Simulation summary

Q: What does r²SCAN-D4//ωB97X-D3(BJ) give for the gas-phase dissociative electron attachment e⁻ + PhSH → C6H5S⁻ (SMILES [S]c1ccccc1) + H (parent molecule: benzenethiol) (remark: not checked against measurements)?
A: The E_th (thermochemical, 0 K) is 1.00 eV.